Q: What does SCAN give for Zr₅TaSi₄ [P4/m]?
A: The DOS within ~0.2 eV of E_F is 0.599 states/eV per atom.

Q: What does WC give for NbW₂B₆ [R-3m]?
A: The DOS within ~0.2 eV of E_F is 0.325 states/eV per atom.

Task: estimate the HSE06 hybrid DFT result for Ba₃BiO [Pm-3m].
Answer: DOS within ~0.2 eV of E_F 0.486 states/eV per atom

Q: What does BEEF-vdW give for MgGa [C2/m]?
A: The DOS within ~0.2 eV of E_F is 0.385 states/eV per atom and the average v_F is 10.71 10⁵ m/s.

Task: estimate the N12 result for CaScAl₆ [P4/mmm].
Answer: DOS within ~0.2 eV of E_F 0.354 states/eV per atom

Task: estimate the vdW-DF-cx result for Ti₃S₂Te₄ [P3m1].
Answer: DOS within ~0.2 eV of E_F 0.456 states/eV per atom

Q: What does r2SCAN meta-GGA give for HfZnGa [P6₃/mmc] (in the TiZnGa lattice)?
A: The DOS within ~0.2 eV of E_F is 0.263 states/eV per atom.

Task: estimate the GFN1-xTB (tight binding) result for AlB₃As₄ [R3m] (uniaxial [1-100] strain of +1%).
Answer: DOS within ~0.2 eV of E_F 0.040 states/eV per atom, elastic strain energy 0.857 meV atom⁻¹ and σ_uniaxial (tensile > 0) 1.929 GPa